Computed values

bare Mo(110) surface, Cl atom (bonded to Mo, and to 3 Mo of the surface) of intact adsorbed MoO2Cl2, coverage 0.89 × 10¹⁴ cm⁻²
functional: r2SCAN+rVV10
remark: partly dissociated, with a bond stretched by over 18%; at best metastable, as a reacted form is lower
interatomic distance between bonded Cl and Mo atoms: 2.85 angstrom
length of the shortest bond from chlorine to surface molybdenum: 2.58 angstrom
max. Cl-Mo bond length (adsorbate-substrate): 2.61 angstrom
vertical distance above the highest heavy atom of the adsorbate-free surface: 2.0 angstrom

bare (110) face of RuAl, Cl atom (bonded to Mo, and to Ru of the surface) of intact adsorbed MoO2Cl2, coverage 1.00 × 10¹⁴ cm⁻²
functional: r2SCAN+rVV10
remark: partly dissociated, with a bond stretched by over 18%; at best metastable, as a reacted form is lower
interatomic distance between bonded Cl and Mo atoms: 2.40 angstrom
length of the Cl-Ru bond to the substrate: 2.41 angstrom
vertical distance above the highest heavy atom of the adsorbate-free surface: 2.5 angstrom

clean NiSi(010) surface (indexed in Pnma with b as the shortest axis), Cl atom (bonded to Mo) of intact adsorbed MoOCl4, coverage 0.89 × 10¹⁴ cm⁻²
functional: r2SCAN+rVV10
remark: the thin slab distorts; the surface is metastable, as it has a lower form; at best metastable, as a reacted form is lower
interatomic distance between bonded Cl and Mo atoms: 2.31 angstrom
vertical distance above the highest heavy atom of the adsorbate-free surface: 4.3 angstrom

(2×2)-O/Ru(0001) (0.25 ML, hcp hollow), Cl atom (in Cl3MoO; bonded to Mo, and to Ru of the surface; one of 2 alike) of reacted MoOCl4 (split into Cl3MoO (on O and Ru) and Cl (on Ru)), coverage 0.99 × 10¹⁴ cm⁻²
functional: r2SCAN+rVV10
remark: other products may be lower
interatomic distance between bonded Cl and Mo atoms: 2.48 angstrom
length of the Cl-Ru bond to the substrate: 2.43 angstrom
vertical distance above the highest heavy atom of the adsorbate-free surface: 1.2 angstrom

HfO2 (amorphous, 6.7 surface OH per nm²), Cl atom (bonded to Mo; one of 2 alike) of intact adsorbed MoOCl4, coverage 0.84 × 10¹⁴ cm⁻²
functional: r2SCAN+rVV10
remark: one small patch, and a learned potential made the glass; at best metastable, as a reacted form is lower; a bond of the surface opens
interatomic distance between bonded Cl and Mo atoms: 2.30 angstrom
vertical distance above the highest heavy atom of the adsorbate-free surface: 2.0 angstrom

bare Co(0001) surface, Cl atom (bonded to Mo, and to 2 Co of the surface; one of 2 alike) of intact adsorbed MoCl5, coverage 1.19 × 10¹⁴ cm⁻²
functional: r2SCAN+rVV10
remark: at best metastable, as a reacted form is lower
interatomic distance between bonded Cl and Mo atoms: 2.57 angstrom
length of the shortest bond from chlorine to surface cobalt: 2.33 angstrom
max. Cl-Co bond length (adsorbate-substrate): 2.52 angstrom
vertical distance above the highest heavy atom of the adsorbate-free surface: 2.2 angstrom

Si(100)-2×1 surface saturated with H–Si–Si–NH2 dimers, all oriented the same way within a row, Cl atom (in ClMoO2; bonded to Mo) of the adsorbed product of the step N-H* + MoO2Cl2 → N-MoO2Cl* + HCl, coverage 0.85 × 10¹⁴ cm⁻²
functional: r2SCAN+rVV10
remark: the product may have lower forms
interatomic distance between bonded Cl and Mo atoms: 2.28 angstrom
vertical distance above the highest heavy atom of the adsorbate-free surface: 2.8 angstrom

bare Cu(111) surface, Cl atom (in Cl3MoO; bonded to Mo, and to 2 Cu of the surface) of the adsorbed product of the step MoOCl4 → MoOCl3* + Cl*, coverage 1.14 × 10¹⁴ cm⁻²
functional: r2SCAN+rVV10
remark: may be in another magnetic state; the product may have lower forms
interatomic distance between bonded Cl and Mo atoms: 2.50 angstrom
length of the shortest bond from chlorine to surface copper: 2.41 angstrom
max. Cl-Cu bond length (adsorbate-substrate): 2.58 angstrom
vertical distance above the highest heavy atom of the adsorbate-free surface: 2.2 angstrom

α-cristobalite SiO2(101) slab with single (Q3) silanols at a coverage of 4.9 nm⁻², Cl atom (in Cl3HMo; bonded to Mo; accepting 2 H bonds from O; one of 3 alike) of the adsorbed product of the step O-MoCl4* + AlHMe2 → O-MoHCl3* + AlMe2Cl (earlier: MoCl5 binds at O-H and loses Cl as HCl), coverage 0.61 × 10¹⁴ cm⁻²
functional: r2SCAN+rVV10
remark: the product may have lower forms
interatomic distance between bonded Cl and Mo atoms: 2.34 angstrom
shortest H···acceptor distance among hydrogen bonds accepted from O: 2.38 angstrom
vertical distance above the highest heavy atom of the adsorbate-free surface: 2.1 angstrom

bare Ir(111), Cl atom (in Cl3MoO; bonded to Mo) of reacted MoOCl4 (split into Cl3MoO (on Ir) and Cl (on Ir)), coverage 0.98 per nm²
functional: r2SCAN+rVV10
remark: other products may be lower
interatomic distance between bonded Cl and Mo atoms: 2.29 angstrom
vertical distance above the highest heavy atom of the adsorbate-free surface: 4.0 angstrom

bare amorphous InGaZnO4, Cl atom (bonded to Mo, and to Zn of the surface) of intact adsorbed MoO2Cl2, coverage 0.86 per nm²
functional: r2SCAN+rVV10
remark: one small patch, and a learned potential made the glass; partly dissociated, with a bond stretched by over 18%; at best metastable, as a reacted form is lower
interatomic distance between bonded Cl and Mo atoms: 2.44 angstrom
length of the Cl-Zn bond to the substrate: 2.34 angstrom
vertical distance above the highest heavy atom of the adsorbate-free surface: 0.6 angstrom